Crystal, System, Theory, Remark, "Shortest sulfur–hafnium distance, from the molecule to the surface [Å]", "Shortest hydrogen–oxygen distance, from the molecule to the surface [Å]", max. Δd/d_0 of the molecule's S-H bonds on adsorption [%], Bader net charge of the adsorbate [e]
bare amorphous HfO2, "butanethiol adsorbed, 1.19 nm² cell", r²SCAN+rVV10, one patch of a glass that a learned potential made, 2.67, 1.80, 4, 0.07